Calculated properties

Interstitial Li at the Si core of the basal 90° Shockley partial in SiC [P63mc] (4H polytype, Burgers vector 1/3⟨1-100⟩, line along ⟨11-20⟩, glide plane (0001), core structure: glide set, with the single-period reconstruction, one defect per 12.3 Å of line) was studied in r²SCAN (remark: this method missed its lab check in Si; the clean core has a lower form, which was corrected for), where its binding energy to the dislocation (positive if they attract, Fermi level 0.51 eV above the valence band) equals 0.36 eV and its binding energy to the dislocation (positive if they attract, Fermi level 2.07 eV above the valence band) equals 0.43 eV.